First-principles data

## the reaction CH3CH(CH3)OH* → CH3CH(CH2)OH* + H* on Ru(0001) precovered with 0.6 cymene per nm², 1.59 nm² cell, cymene: p-cymene
rev-vdW-DF2 results
remark: this method missed its lab check on clean surfaces' barriers; the clean surface's cell may differ in width
transition-state energy relative to that on the clean surface, both referenced to the gas phase: 0.16 eV

## reaction Rh(EtCp)(cod)* → Rh(cyclo[CH2CH2CHCHCH2CHCHCH])(EtCp)* + H* on Rh(211) precovered with 7.9 NH per nm², 1.78 nm² cell, cod: 1,5-cyclooctadiene
r2SCAN+rVV10//rev-vdW-DF2 results
remark: the same calculation in rev-vdW-DF2 missed its lab check on clean surfaces' barriers; the slab's lower magnetic state isn't used; it binds differently on the clean surface
transition-state energy relative to that on the clean surface, both referenced to the gas phase: 3.06 eV

## decomposition of N<sub>2</sub>H<sub>4</sub>* to NH<sub>2</sub>NH* + H* over Ir(211) in the presence of coadsorbed cyclopentadienyl (Cp) at 1.6 nm⁻², 1.82 nm² cell
RPBE//rev-vdW-DF2 results
remark: the clean surface's cell may differ in width
transition-state energy relative to that on the clean surface, both referenced to the gas phase: 0.44 eV

## bond cleavage in N<sub>2</sub>H<sub>4</sub>* yielding NH<sub>2</sub>NH* and H* on the (110) facet of Mo after preadsorption of 2.3 C5H4Et per nm², 1.75 nm² cell
rev-vdW-DF2 results
remark: this method missed its lab check on clean surfaces' barriers; the clean surface's cell may differ in width
transition-state energy relative to that on the clean surface, both referenced to the gas phase: 0.65 eV

## SiHCl<sub>3</sub>* → SiHCl<sub>2</sub>* + Cl* on Ni/Si-terminated NiSi(111) with 2.6 preadsorbed PF<sub>3</sub> per nm², 1.16 nm² cell
optB88-vdW//rev-vdW-DF2 results
remark: the same calculation in rev-vdW-DF2 missed its lab check on clean surfaces' barriers; the layer rearranges into a higher form than its reference, and a lower one may exist; the saddle is mainly another motion than the bond's breaking; it binds differently on the clean surface
transition-state energy relative to that on the clean surface, both referenced to the gas phase: -0.02 eV

## the reaction Si2Cl6* → 2 SiCl3* on Si-terminated Mo3Si(110) precovered with 17.7 Mo per nm², 1.35 nm² cell
optB88-vdW//rev-vdW-DF2 results
remark: the same calculation in rev-vdW-DF2 missed its lab check on clean surfaces' barriers; only an estimate, as no saddle converged; a reactant or product has no intact minimum; the clean surface's value is doubtful; it binds differently on the clean surface
transition-state energy relative to that on the clean surface, both referenced to the gas phase: -1.04 eV